Q: What does HISS give for an N vacancy near the Si3N4/polar-Al0.25Ga0.75N interfaces (interface 1, a-Si3N4 on the metal face of Al0.25Ga0.75N(0001), 1.2 Å into the Si3N4) (remark: one site in one model; shallow levels aren't counted)?
A: The thermodynamically stable charge state for E_F at the Al0.25Ga0.75N valence band maximum is 3 e and the stable charge q at the Al0.25Ga0.75N conduction-band edge Fermi level position is -1 e.

Task: estimate the PW6B95-D3(BJ)//ωB97X-D3(BJ) result for WH2Cl3 + BH3 → WH3Cl2 + BH2Cl (gas-phase ligand exchange) (remark: not checked against measurements; a structure keeps a stray imaginary mode; strong spin-orbit coupling is left out).
Answer: reaction enthalpy ΔH_r (298 K) 7.4 kJ mol⁻¹

Task: estimate the HISS result for interstitial H near the interface of orthorhombic HfO2(100) on amorphous Al2O3 (3.5 Å into the amorphous Al2O3 from interface 1, bonded to 1 O at charge +1, bonded to 2 Al at charge -1, Fermi level at the VBM of orthorhombic HfO2, against H2 molecules) (remark: one site in one model; not checked against measurements).
Answer: E^f (q = 0) 2.62 eV and E^f (q = -1) 5.67 eV

Task: estimate the r2SCAN+rVV10 result for substitutional iron on the aluminum site (Fe(Al)) in ordered AlSb0.75As0.25 [P-43m, cubic] (ordered alloy).
Answer: Q_Bader(Fe), q = 0 0.66 e and Q_Bader(Fe), q = -1 0.59 e

Task: estimate the DFT (r2SCAN) result for a tin–vacancy defect pair (Sn(Hf)–V(O)) in monoclinic HfO2 [P2_1/c, monoclinic] (charge -2, on the O site with 3 Hf at 2.04 to 2.14 Å, atom: Sn with 4 O at 2.16 to 2.60 Å, part of the defect) (remark: the vacancy's electrons may be shared out unevenly).
Answer: net Bader charge on Sn in the ground state 0.79 e

Q: What does RPBE//r2SCAN+rVV10 give for the removal of one surface atom as GeF(g) on Ge(100)-(2×1) passivated with one Cl per dimer atom, in which 1.6 Cl/nm² have been swapped for F (1.28 nm^2 surface supercell) (remark: not checked against measurements; an upper bound)?
A: The minimum removal energy over the sites sampled, any ligands coming from the surface is 3.24 eV.

Task: estimate the harmonic transition-state theory on r2SCAN+rVV10//rev-vdW-DF2 result for the reaction Cu(CH3)* + H* → Cu* + CH4* on Al/Cu-terminated η2-CuAl(001) (axes b < c < a) (remark: the same calculation in rev-vdW-DF2 missed its lab check on barriers).
Answer: log10 of the backward rate constant in site⁻¹ s⁻¹ at 300 °C and unit coverages 4.8

Q: What does r2SCAN+rVV10 give for the band of the O-H stretch of hydrogen-bonded OH bonded to Si (one mode per cell) at the reacting site before the step Zr-O-H* + Hf(NMe2)4 → Zr-O-Hf(NMe2)3* + HNMe2 (earlier: ZrCl4 binds at O-H and loses Cl as HCl, then H2O replaces the grafted group's Cl with OH, releasing HCl (three times)) on low-cristobalite SiO2(101) (single-silanol coverage: 4.9 nm⁻²) (supercell cross-section 1.6 nm²) (remark: not checked against measurements)?
A: The integrated IR absorption intensity per cell, polarised along the surface normal is 250 km/mol.

Task: estimate the harmonic transition-state theory on rev-vdW-DF2 result for the reaction Ru(chd)(CO)3* + O* → Ru(CO)3* + cyclo[CH(O)CH2CH2CHCHCH]* on Ru(10-11) (chd: 1,3-cyclohexadiene) (remark: this method missed its lab check on barriers; a ligand is bound by another atom than usual; only an estimate, as no saddle converged).
Answer: log10 of the backward rate constant in site⁻¹ s⁻¹ at 300 °C and unit coverages 0.2

Task: estimate the r2SCAN ΔSCF result for a germanium–vacancy defect pair (Ge(Si)–V(C)) in 4H-SiC [P6_3mc, hexagonal] (4H polytype, charge 0, on the C site with 4 Si at 1.89 Å and the Si site with 4 C at 1.89 to 1.90 Å, atom: Ge with 3 C at 1.96 to 2.10 Å, part of the defect) (remark: such values missed their lab check).
Answer: Ge 2p core-level binding energy shift relative to substitutional Ge on the Si site in charge state 0 -0.47 eV, Ge 2p initial-state CLS vs. Ge_Si (q = 0) -0.11 eV and final-state relaxation contribution to the Ge 2p BE shift (reference: Ge on the Si sublattice at charge 0) -0.36 eV

Task: estimate the HSE06 on r2SCAN geometries result for a Ga atom (bonded to 4 O; 1.76 Å from the defect) at an O vacancy (charge +2; the missing O was bonded to 2 In and 1 Ga; nearest metals Ga at 1.8 Å, In at 2.4 Å, In at 2.6 Å, Zn at 3.2 Å and In at 3.5 Å) in amorphous In-Ga-Zn oxide (In:Ga:Zn = 5:1:6) (remark: such values missed their lab check; a learned potential made the glass).
Answer: C_Q(⁷¹Ga) -15.2 MHz

Q: What does transition-state theory with Eckart tunneling on CCSD(T)//ωB97X-D3(BJ) give for the gas-phase protolysis AlH(CH3)I + HI → AlHI2 + CH4 (remark: the same calculation in ωB97M-V missed its lab check on rates; its basis overbinds saddles with such heavy atoms, so the barrier is probably too low)?
A: The log₁₀[k_∞(100 °C)/(cm³ molec⁻¹ s⁻¹)] is -16.5, the log₁₀[k_∞(200 °C)/(cm³ molec⁻¹ s⁻¹)] is -15.8, the log₁₀[k_∞(300 °C)/(cm³ molec⁻¹ s⁻¹)] is -15.4 and the log₁₀[k_∞(400 °C)/(cm³ molec⁻¹ s⁻¹)] is -15.0.